Q: What does DFT-HSE06 give for BaSr5O6 (C2/m)?
A: The calculated smallest valence-to-conduction band separation at the same k-point is 4.44 eV and the calculated Eg^SOC is 4.41 eV.

Q: What does HSE06+D3 give for LiAlTeSe (Pna21)?
A: The calculated smallest valence-to-conduction band separation at the same k-point is 3.64 eV, the calculated Eg^SOC is 3.37 eV, the ρ is 4.03 g/cm3 and the energy above the convex hull of competing phases is 12 meV/atom.

Task: estimate the DFT-HSE06 result for NbVO5 (P4/n).
Answer: calculated smallest valence-to-conduction band separation at the same k-point 3.42 eV and calculated Eg^SOC 3.31 eV

Q: What does DFT-HSE06 give for SrCaAlTaO6 (Pc)?
A: The calculated smallest valence-to-conduction band separation at the same k-point is 5.60 eV and the calculated Eg^SOC is 5.48 eV.

Q: What does DFT-HSE06 give for NaBa3SiS3 (I-43m)?
A: The calculated smallest valence-to-conduction band separation at the same k-point is 1.92 eV and the calculated Eg^SOC is 1.73 eV.

Task: estimate the DFT-HSE06 result for RbReO4 (Pnma).
Answer: calculated smallest valence-to-conduction band separation at the same k-point 5.93 eV

Task: estimate the DFT-HSE06 result for K2Na2Hg3MoS8 (P2).
Answer: calculated smallest valence-to-conduction band separation at the same k-point 1.98 eV

Task: estimate the DFT-HSE06 result for ScGa3N4 (Cmcm).
Answer: calculated smallest valence-to-conduction band separation at the same k-point 3.63 eV, ρ 5.11 g/cm3 and energy above the convex hull of competing phases 150 meV/atom